Computed values

Within SevenNet-l3i5 (machine-learned potential), BaSrZr2O6 (Amm2) (-0.5% uniaxial strain along [001]) is found to have an E(ε) − E(0) of 0.212 meV per atom and a uniaxial stress (tension positive) of -0.893 GPa. Within RPBE, RuPdGe₂ (Pmn2₁) (+1.5% equibiaxial strain in (100)) is found to have an E(ε) − E(0) of 5.737 meV per atom and an average in-plane stress (tensile positive) of 3.825 GPa. V₃C₂F (P-4m2) (+2.4% equibiaxial strain in (001)) was studied in GGA-PBE (remark: doubtful), where its E(ε) − E(0) equals 11.14 meV per atom. Within PET-OMAD-S (machine-learned potential), layered LiCoO₂ (uniaxial [0001] strain of +1.5%) is found to have an E(ε) − E(0) of 1.185 meV per atom and a uniaxial stress (tension positive) of 3.235 GPa. Mg3CdZn2O6 (P3m1) (+1% uniaxial strain along [11-20]) was studied in SevenNet-l3i5 (machine-learned potential), where its E(ε) − E(0) equals 0.407 meV per atom and its uniaxial stress (tension positive) equals 1.002 GPa. BeLa3PS4 (P-43m) (+3.6% biaxial strain in the (111) plane, other dimensions held) was studied in GGA-PBEsol, where its E(ε) − E(0) equals 30.32 meV per atom and its average in-plane stress (tensile positive) equals 5.113 GPa. Within PBE+D3(BJ), Sn₅SbAs₆ (Cm) (under biaxial strain of +1% in the (100) plane, other dimensions fixed) (remark: doubtful: it includes the strain energy of another functional's geometry) is found to have an E(ε) − E(0) of 6.919 meV per atom. Within PET-OMAD-S+D3(BJ) (machine-learned potential), In₃NAs₂ (Imm2) (+1% equibiaxial strain in (001)) is found to have an E(ε) − E(0) of 1.183 meV per atom and an average in-plane stress (tensile positive) of 0.809 GPa. ordered Mg₀.₂Zn₀.₈O (R-3m) (-1% equibiaxial strain in (0001)) was studied in GGA-PBEsol, where its E(ε) − E(0) equals 2.233 meV per atom and its average in-plane stress (tensile positive) equals -3.448 GPa. Within GGA-PBEsol, GaAlO3 (R3c) (-1% uniaxial strain along [1-100]) is found to have an E(ε) − E(0) of 0.984 meV per atom and a uniaxial stress (tension positive) of -3.473 GPa. ZrSnO₄ (P-3m1) (under biaxial strain of +1.5% in the (0001) plane, other dimensions fixed) was studied in PET-OMat-S+D3(BJ) (machine-learned potential), where its E(ε) − E(0) equals 7.464 meV per atom and its average in-plane stress (tensile positive) equals 5.615 GPa. Within GGA-PBE, ordered Ga₀.₇₅Al₀.₂₅P₀.₅As₀.₅ (Amm2) (uniaxial [010] strain of +2.4%) is found to have an E(ε) − E(0) of 4.233 meV per atom and a uniaxial stress (tension positive) of 2.638 GPa. PdNi₇ (P2/m) (+1.5% equibiaxial strain in (001)) was studied in MEAM (force field), where its E(ε) − E(0) equals 5.793 meV per atom and its average in-plane stress (tensile positive) equals 5.133 GPa. Cd2STe (Cm) (+3% biaxial strain in the (010) plane, other dimensions held) was studied in Stillinger-Weber (force field), where its E(ε) − E(0) equals 18.88 meV per atom and its average in-plane stress (tensile positive) equals 3.293 GPa. Within SevenNet-0 (machine-learned potential), B2 CoAl (Pm-3m) (uniaxial [111] strain of +4.5%) is found to have an E(ε) − E(0) of 15.91 meV per atom and a uniaxial stress (tension positive) of 8.843 GPa. Within MACE-MPA-0 (machine-learned potential), L10 TiGa (P4/mmm) (+2.4% uniaxial strain along [001]) is found to have an E(ε) − E(0) of 3.025 meV per atom and a uniaxial stress (tension positive) of 2.607 GPa.